Computed values

| Compound | Case | Functional | Closest bonding distance of adsorbate F to surface Zn [Å] | Largest change in S-F bond length on adsorption [Å] |
|---|---|---|---|---|
| SF₆ adsorbed on bare wurtzite-phase ZnO(10-10) | non-dissociative adsorption, θ = 0.75 nm⁻² | r2SCAN+rVV10 | 2.46 | 0.028 |